First-principles data

- H interstitial near the amorphous Al2O3/amorphous SiO2 interface, z = 5.1 Å into a-SiO2 (z = 0 at interface 1), nearest bonded atoms 1 O at q = +1 and 1 Si at q = -1: HISS (remark: one site in one model; shallow levels aren't counted; its depth differs with its charge) preferred charge state for a Fermi level at the valence band top of amorphous Al2O3 1 e, q at E_F = E_CBM of amorphous Al2O3 -1 e